Calculated properties

DFT-r2SCAN predicts that Y4PtAl3 (Pmm2) has a density of states N(E) averaged over approximately E$_F$ ± 0.4 eV of 0.762 states/eV per atom.

rev-vdW-DF2 predicts that a two-dimensional (2D) nanosheet of WSeTe (C2/m, No. 12) (4 layers) has a work function Φ of 4.82 eV.

DFT-PBEsol predicts that a MgIrZn(110) slab (I4mm, No. 107) (17.8 Å film) has a work function Φ of 4.42 eV.

r2SCAN+rVV10 gives Sb substituting for Ga in V2GaC (P63/mmc) (1 in 8) a density of states N(E) averaged over approximately E$_F$ ± 0.4 eV of 0.585 states/eV per atom.